| Compound | Case | Functional | Remark | Result |
|---|---|---|---|---|
| CaZrO$_3$ with the perovskite structure | (001) film at -3% biaxial strain, space group P21/m, pseudocubic axes a ≤ b, single domain at 0 K and fixed strain | r²SCAN+rVV10 with PBEsol's Born charges and ε∞ | not checked against measurements | average total (electronic + ionic) dielectric constant 34.9; static dielectric constant ε$_s$ normal to the film plane 41.4; static ε$_r$ (E ∥ a) 21.0; ε$_b$(0) 42.2; static permittivity parallel to the c axis 41.4 |
| polar orthorhombic (space group No. 29) ZrO$_2$ co-substituted with La (6.25% of cation sites) and Ge (3.12% of cation sites) plus compensating O-site vacancies (1.56% of O sites) | stress-free, one quasi-random Zr29La2GeO63 cell | r²SCAN+rVV10 | - | average clamped static dielectric constant 28.4; clamped static relative permittivity along a (long axis) 23.8; static dielectric constant along b at fixed strain 28.6; ε$_{cc}$(0) at fixed strain, c being the polar axis 32.8 |
| yttrium-doped Hf$_{0.5}$Zr$_{0.5}$O$_2$ in the polar Pca2_1 phase, Y on 6.25% of cation sites with compensating V_O on 1.56% of O sites | (111) film at +1% biaxial strain, one quasi-random Hf15Zr15Y2O63 cell | LDA | not checked against measurements | average clamped static dielectric constant 24.0; κ along the surface normal of the film (static, fixed strain) 23.3; orientationally averaged ε$_∞$ 5.24; clamped static relative permittivity along a (long axis) 20.6; static dielectric constant along b at fixed strain 25.6; ε$_{cc}$(0) at fixed strain, c being the polar axis 25.8 |
| anatase TiO$_2$ co-doped with 1 Al and 1 V on Ti sites per 16 formula units | lowest arrangement found, stress-free, space group P1, the ideal anatase cell's axes a ≤ b, single domain at 0 K and fixed strain | PBEsol | the same calculation in r2SCAN+rVV10 missed its lab check; the cell is polar, so this may be a frozen ferroelectric's response | average total (electronic + ionic) dielectric constant 45.9; static ε$_r$ (E ∥ a) 53.6; ε$_b$(0) 52.7; static permittivity parallel to the c axis 31.4 |
| tetragonal polymorph of ZrO$_2$ (P42/nmc) | clamped to the polar phase's (011) plane at -1% biaxial strain, in its own lowest orientation | LDA | the same calculation in r2SCAN+rVV10 missed its lab check | average clamped static dielectric constant 42.2; static permittivity normal to the film at fixed strain, with its fourfold axis in the film's plane 62.8; smallest principal component of the clamped static dielectric tensor 19.8; intermediate principal static dielectric constant (strain-clamped) 44.1; largest principal static relative permittivity ε^S 62.8 |
| polar Pca2₁ phase of Hf$_{0.5}$Zr$_{0.5}$O$_2$ with 6.25 cat.% Y and F on 3.12% of anion sites | stress-free, one quasi-random Hf15Zr15Y2O62F2 cell | PBEsol | - | average clamped static dielectric constant 23.7; clamped static relative permittivity along a (long axis) 20.8; static dielectric constant along b at fixed strain 25.7; ε$_{cc}$(0) at fixed strain, c being the polar axis 24.6 |
| TiO$_2$:Sn (rutile, 7 Sn_Ti in 8 f.u.) | one quasi-random cell, stress-free, space group Immm, the ideal rutile cell's axes a ≤ b, single domain at 0 K and fixed strain | r²SCAN+rVV10 with PBEsol's Born charges and ε∞ | this method missed its lab check; undoped rutile TiO2 comes out much too soft | average total (electronic + ionic) dielectric constant 16.0; static ε$_r$ (E ∥ a) 17.1; ε$_b$(0) 17.1; static permittivity parallel to the c axis 13.8 |
| tetragonal (P42/nmc) HfO2 with Y on 6.25% of the cation sites and compensating vacancies on 1.56% of the O sites | clamped to the polar phase's (001) plane at +3% biaxial strain, in its own lowest orientation, one quasi-random Hf30Y2O63 cell | r²SCAN+rVV10 | this method missed its lab check; the tetragonal cell is distorted, and is tetragonal only on average | average clamped static dielectric constant 27.4; static permittivity normal to the film at fixed strain, with its fourfold axis in the film's plane 27.0; smallest principal component of the clamped static dielectric tensor 17.3; intermediate principal static dielectric constant (strain-clamped) 26.7; largest principal static relative permittivity ε^S 38.1 |
| tetragonal (P42/nmc) ZrO2 with Zn on 3.12% of the cation sites and compensating vacancies on 1.56% of the O sites | clamped to the polar phase's (111) plane at +2% biaxial strain, in its own lowest orientation, one quasi-random Zr31ZnO63 cell | LDA | the same calculation in r2SCAN+rVV10 missed its lab check; the tetragonal cell is distorted, and is tetragonal only on average | average clamped static dielectric constant 39.4; static ε^S$_{33}$ in the film frame, fourfold axis at ~55° to the film normal 31.1; smallest principal component of the clamped static dielectric tensor 21.1; intermediate principal static dielectric constant (strain-clamped) 39.9; largest principal static relative permittivity ε^S 57.4 |
| La-doped tetragonal (P42/nmc) Hf$_{0.5}$Zr$_{0.5}$O$_2$ with La on 6.25% of cation sites and compensating vacancies on 1.56% of O sites | clamped to the polar phase's (111) plane at +3% biaxial strain, in its own lowest orientation, one quasi-random Hf15Zr15La2O63 cell | r²SCAN+rVV10 | this method missed its lab check; the tetragonal cell is distorted, and is tetragonal only on average | average clamped static dielectric constant 32.8; static ε^S$_{33}$ in the film frame, fourfold axis at ~55° to the film normal 31.1; smallest principal component of the clamped static dielectric tensor 24.3; intermediate principal static dielectric constant (strain-clamped) 32.3; largest principal static relative permittivity ε^S 41.8 |
| Sr-doped tetragonal (P42/nmc) ZrO$_2$ with Sr on 6.25% of cation sites and compensating vacancies on 3.12% of O sites | clamped to the polar phase's (001) plane at -2% biaxial strain, in its own lowest orientation, one quasi-random Zr30Sr2O62 cell | LDA | the same calculation in r2SCAN+rVV10 missed its lab check | average clamped static dielectric constant 33.4; static permittivity normal to the film at fixed strain, with its fourfold axis in the film's plane 40.0; smallest principal component of the clamped static dielectric tensor 23.8; intermediate principal static dielectric constant (strain-clamped) 33.4; largest principal static relative permittivity ε^S 43.0 |
| Sn-doped m-Hf$_{0.5}$Zr$_{0.5}$O$_2$ (P21/c), 37.5 cat% Sn | stress-free, one quasi-random Sn12Hf10Zr10O64 cell | r²SCAN+rVV10 | the monoclinic phase is strongly distorted | average clamped static dielectric constant 21.0; smallest principal component of the clamped static dielectric tensor 14.5; intermediate principal static dielectric constant (strain-clamped) 20.5; largest principal static relative permittivity ε^S 27.9 |
| HfO$_2$ in the polar orthorhombic Pca2_1 phase | (101) film at -2% biaxial strain | r²SCAN+rVV10 | not checked against measurements | average clamped static dielectric constant 20.0; κ along the surface normal of the film (static, fixed strain) 20.7; orientationally averaged ε$_∞$ 4.75; clamped static relative permittivity along a (long axis) 18.2; static dielectric constant along b at fixed strain 20.6; ε$_{cc}$(0) at fixed strain, c being the polar axis 21.1 |
| polar orthorhombic (Pca21) HfO$_2$ with Ce on 6.25% of the cation sites | (111) film at +2% biaxial strain, one quasi-random Hf30Ce2O64 cell | r2SCAN | not checked against measurements | average clamped static dielectric constant 25.7; κ along the surface normal of the film (static, fixed strain) 23.9; orientationally averaged ε$_∞$ 4.84; clamped static relative permittivity along a (long axis) 21.4; static dielectric constant along b at fixed strain 28.2; ε$_{cc}$(0) at fixed strain, c being the polar axis 27.4 |
| Pca2₁ ZrO$_2$ with Zn on 3.12% and Mo on 3.12% of the cation sites | stress-free, one quasi-random Zr30ZnMoO64 cell | r2SCAN | - | average clamped static dielectric constant 28.9; clamped static relative permittivity along a (long axis) 22.9; static dielectric constant along b at fixed strain 30.6; ε$_{cc}$(0) at fixed strain, c being the polar axis 33.1 |
| rutile TiO2 with 2 Nd for Ti and 1 O vacancy in 12 formula units | lowest arrangement found, stress-free, space group P1, the ideal rutile cell's axes a ≤ b, single domain at 0 K and fixed strain | r²SCAN+rVV10 with PBEsol's Born charges and ε∞ | this method missed its lab check; the rutile cell is partly reconstructed; the rutile cell can't hold a distortion that may lower it; the cell is polar, so this may be a frozen ferroelectric's response; undoped rutile TiO2 comes out much too soft | average total (electronic + ionic) dielectric constant 45.6; static ε$_r$ (E ∥ a) 49.6; ε$_b$(0) 53.6; static permittivity parallel to the c axis 33.6 |
| Al-doped, O-deficient anatase TiO$_2$ (2 Al_Ti + 1 V_O in 8 f.u.) | lowest arrangement found, (101) film at -2% biaxial strain, space group P-1, the ideal anatase cell's axes, single domain at 0 K and fixed strain | PBEsol | the same calculation in r2SCAN+rVV10 missed its lab check; the anatase cell is partly reconstructed; functionals give different space groups; for one orientation of the dopants | average total (electronic + ionic) dielectric constant 19.4; static dielectric constant ε$_s$ normal to the film plane 17.1; static ε$_r$ (E ∥ a) 16.2; ε$_b$(0) 22.3; static permittivity parallel to the c axis 19.6 |
| tetragonal polymorph of Hf$_{0.5}$Zr$_{0.5}$O$_2$ (P42/nmc) | clamped to the polar phase's (111) plane at +1% biaxial strain, in its own lowest orientation, one quasi-random Hf16Zr16O64 cell | r²SCAN+rVV10 | this method missed its lab check; functionals disagree widely | average clamped static dielectric constant 73.8; static ε^S$_{33}$ in the film frame, fourfold axis at ~55° to the film normal 45.0; smallest principal component of the clamped static dielectric tensor 17.4; intermediate principal static dielectric constant (strain-clamped) 62.9; largest principal static relative permittivity ε^S 141.1 |
| monoclinic (P21/c) ZrO2 with In on 6.25% of the cation sites and Nb on 6.25% of the cation sites | stress-free, one quasi-random Zr28In2Nb2O64 cell | r²SCAN+rVV10 | - | average clamped static dielectric constant 20.6; smallest principal component of the clamped static dielectric tensor 16.5; intermediate principal static dielectric constant (strain-clamped) 21.9; largest principal static relative permittivity ε^S 23.4 |
| monoclinic (P21/c) ZrO2 with Zn on 9.38% of the cation sites and compensating vacancies on 4.69% of the O sites | stress-free, one quasi-random Zr29Zn3O61 cell | LDA | - | average clamped static dielectric constant 19.1; smallest principal component of the clamped static dielectric tensor 16.8; intermediate principal static dielectric constant (strain-clamped) 20.0; largest principal static relative permittivity ε^S 20.4 |
| anatase TiO$_2$ co-doped with 1 Y on Ti and 1 F on O sites per 16 formula units | lowest arrangement found, stress-free, space group Pm, the ideal anatase cell's axes a ≤ b, single domain at 0 K and fixed strain | r²SCAN+rVV10 with PBEsol's Born charges and ε∞ | this method missed its lab check; the cell is polar, so this may be a frozen ferroelectric's response | average total (electronic + ionic) dielectric constant 47.2; static ε$_r$ (E ∥ a) 50.1; ε$_b$(0) 65.1; static permittivity parallel to the c axis 26.4 |
| ZrO$_2$ with the monoclinic P21/c structure, Ba acceptors on 3.12% of the cation sublattice, O-site vacancies (1.56%) providing charge compensation | clamped to the polar phase's (111) plane at +3% biaxial strain, in its own lowest orientation, one quasi-random Zr31BaO63 cell | r²SCAN+rVV10 | not checked against measurements | average clamped static dielectric constant 21.6; static ε^S$_{33}$ in the film frame, long axis at ~55° and twofold axis at ~55° to the film normal, normal within the obtuse monoclinic angle 22.2; orientationally averaged ε$_∞$ 4.98; smallest principal component of the clamped static dielectric tensor 17.9; intermediate principal static dielectric constant (strain-clamped) 22.6; largest principal static relative permittivity ε^S 24.2 |
| (Y, F) co-doped rutile TiO$_2$ with 2 Y replacing Ti and 2 F replacing O in 8 formula units | lowest arrangement found, stress-free, space group P1, the ideal rutile cell's axes a ≤ b, single domain at 0 K and fixed strain | LDA | the same calculation in r2SCAN+rVV10 missed its lab check; the rutile cell is partly reconstructed; undoped rutile TiO2 comes out much too soft | average total (electronic + ionic) dielectric constant 33.0; static ε$_r$ (E ∥ a) 23.1; ε$_b$(0) 23.9; static permittivity parallel to the c axis 52.0 |
| HfO$_2$ in the monoclinic P21/c phase, Sc substituting on 12.5% of cation sites and F on 6.25% of anion sites | stress-free, one quasi-random Hf28Sc4O60F4 cell | LDA | - | average clamped static dielectric constant 16.6; smallest principal component of the clamped static dielectric tensor 14.1; intermediate principal static dielectric constant (strain-clamped) 17.4; largest principal static relative permittivity ε^S 18.4 |